We ran rVV10 on As substituting for S ($\mathrm{As_{S}}$) (2-fold site) in stibnite diantimony trisulfide (1 in 24) and found that its net spin moment of the cell is 1 μB and its largest spin moment on one atom is 0.408 μB.
When Au$_{2}$Cu$_{8}$Ge in C2/m, No. 12 is calculated with DFT-PBEsol (remark: without LO-TO splitting), the highest zone-center phonon is 240 cm⁻¹.
We ran DFT-PBEsol on the Ti$_{5}$Co$_{7}$ (10-10) surface in P-3m1, No. 164 (4.1 Å film) and found that its magnetic moment is 0.2 μB per atom.
We ran r2SCAN+D3(BJ)-ATM on a neutral Ga-site vacancy ($\mathrm{V_{Ga}}$) in PdCuGaO$_{4}$ in Imma, No. 74 (28-atom cell, from the pure elements) and found that its formation energy is 6.0 eV.
When a sheet of calcium hydride iodide in P4/nmm, No. 129 (3 layers) is calculated with rev-vdW-DF2, the electron affinity is 3.1 eV.
We ran DFT (r2SCAN) on Na substituting for Pd ($\mathrm{Na_{Pd}}$) in delafossite PdCoO$_{2}$ in R-3m, No. 166 (1 in 7) and found that its density of states within about 0.4 eV of the Fermi level is 0.231 states/eV per atom.
When orthorhombic lanthanum gallium oxide in Pnma, No. 62 is calculated with DFT (r2SCAN), the lattice constant a is 5.502 Å, the lattice constant b is 7.785 Å and the lattice constant c is 5.521 Å. Experiment gives LaGaO3 (Pnma) a = 3.875 Å (perovskite, on the paper's own axes).
We ran MACE-MPA-0 (machine-learned potential) on CoNiCu$_{3}$ in R3m, No. 160 and found that its elastic constant C44 is 56.38 GPa, its Poisson's ratio (Hill average) is 0.307, its longitudinal speed of sound in a polycrystal is 5.283 km/s, its transverse speed of sound in a polycrystal is 2.788 km/s and its elastic Debye temperature is 411.6 K.
When a neutral P-site vacancy ($\mathrm{V_{P}}$) (next to 4 Ga) in Ga$_{3}$AlP$_{4}$ in I2$_{1}$2$_{1}$2$_{1}$, No. 24 (32-atom cell) is calculated with DFT-PBEsol (remark: doubtful: the moment doesn't fit the electron count, so bands are partly filled on this k-mesh), the net spin moment of the cell is 0.645 μB and the largest spin moment on one atom is 0.056 μB.
We ran HSEsol on Ti4CoNi3 in Amm2 (remark: doubtful: it includes the strain energy of another functional's geometry) and found that its energy of mixing from TiCo and TiNi in the Cmcm structure is 16.36 meV/atom.
When Rb$_{2}$MgCdF$_{6}$ in Fm-3m, No. 225 is calculated with DFT-PBEsol (remark: without LO-TO splitting), the highest zone-center phonon is 486 cm⁻¹.
When the CsScS$_{2}$ (11-20) surface in P6$_{3}$/mmc, No. 194 (9.6 Å film) is calculated with SOGGA (remark: doubtful: it includes the strain energy of another functional's geometry), the surface energy is 0.5 J/m².
We ran DFT (r2SCAN) on Fe$_{4}$Sb$_{4}$Se$_{3}$S in P1, No. 1 (remark: doubtful) and found that its hole mass (harmonic mean over directions) is 0.985 m_e.
We ran DFT-PBEsol on a neutral native F interstitial ($\mathrm{F_{i}}$) in Cs$_{2}$CoS$_{2}$F in P-3m1, No. 164 (24-atom cell, from the pure elements) and found that its formation energy is -2.2 eV.
We ran BEEF-vdW on Mo substituting for W ($\mathrm{Mo_{W}}$) in Nb$_{3}$WC$_{4}$ in R-3m, No. 166 (1 in 4) and found that its density of states within about 0.4 eV of the Fermi level is 0.399 states/eV per atom.
We ran BEEF-vdW on a neutral Zr-on-Y antisite defect ($\mathrm{Zr_{Y}}$) in Y$_{2}$Zr$_{2}$N$_{3}$ in P-1, No. 2 (35-atom cell, from the pure elements) (remark: doubtful: it includes the strain energy of another functional's geometry) and found that its formation energy is 0.0 eV.
We ran DFT (r2SCAN) on KPrS$_{2}$ in R-3m, No. 166 (remark: doubtful: the cell isn't fully relaxed) and found that its magnetic moment is 0.5 μB per atom.
When Mg4Pd3Au in R-3m is calculated with PET-OMAD-S (machine-learned potential) (remark: without LO-TO splitting), the highest zone-center phonon is 287 cm⁻¹.
When Zn substituting for Si (site 1 of 3) in open-framework Si (Si24) in Cmcm (1 in 60) is calculated with DFT (r2SCAN), the lattice constant a is 3.815 Å, the lattice constant b is 10.74 Å, the lattice constant c is 12.72 Å, the mean distance from the doped site to its 4 nearest neighbours is 2.439 Å and the change in volume per atom is 0.019 %.
We ran PET-MAD-S 1.6 (machine-learned potential) on the (100) surface of HfTaGe in P4/nmm (9.5 Å film) and found that its surface energy is 2.4 J/m².
We ran hybrid DFT (HSE06) on SrNiSi2 in P21/m and found that its volume is 18 Å³ per atom.
We ran DFT (LDA) on La3Ni4Si2 in C2/m (remark: doubtful: it includes the strain energy of another functional's geometry) and found that its formation energy is -0.6 eV per atom.
We ran DFT (LDA) on Sn substituting for Ga (site 1 of 3) in FeGa in R-3m (1 in 13) and found that its density of states within about 0.4 eV of the Fermi level is 0.842 states/eV per atom, its spin polarisation near the Fermi level is -39.97 %, its net spin moment of the cell is 21.41 μB and its largest spin moment on one atom is 1.917 μB.
We ran DFT-PBEsol on Ti substituting for Pt ($\mathrm{Ti_{Pt}}$) in CoPt$_{3}$ in Pm-3m, No. 221 (1 in 24) and found that its density of states within about 0.4 eV of the Fermi level is 1.244 states/eV per atom, its spin polarisation near the Fermi level is -46.79 % and its largest spin moment on one atom is 1.849 μB.
We ran DFT-PBEsol on LiTiTe$_{2}$ in P-3m1, No. 164 and found that its volume is 22 Å³ per atom.
We ran hybrid DFT (HSE06) on Cu$_{2}$Ga$_{6}$As$_{3}$PTe$_{4}$ in Fmm2, No. 42 and found that its volume is 25 Å³ per atom.
We ran DFT (r2SCAN) on Fe substituting for Co (site 3 of 3) in IrCo7Si8 in R3 (1 in 14) and found that its substitution energy is 0.6 eV.
We ran PET-MAD-S 1.6 (machine-learned potential) on RuRhPt2Al4 in P4mm (remark: without LO-TO splitting) and found that its highest zone-center phonon is 415 cm⁻¹.
We ran DFT (r2SCAN) on a neutral As-site vacancy ($\mathrm{V_{As}}$) (site 5 of 6) in Al$_{7}$As$_{6}$Sb in R3m, No. 160 (42-atom cell) (remark: doubtful: the moment doesn't fit the electron count, so bands are partly filled on this k-mesh) and found that its net spin moment of the cell is 1.227 μB and its largest spin moment on one atom is 0.085 μB.
We ran DFT (LDA) on Ta$_{3}$NbRu$_{2}$ in Amm2, No. 38 and found that its volume is 16 Å³ per atom.
We ran TPSS on the NaLiTe (010) surface in Pnma, No. 62 (9.1 Å film) and found that its electron affinity is 2.2 eV.
When the (110) surface of Pt5Au in P4/mmm (5.9 Å film) is calculated with DFT (r2SCAN), the mean distance to the nearest neighbour is 2.738 Å, the distance between the film's outermost nuclei is 4.293 Å and the shortest distance between two atoms is 2.697 Å.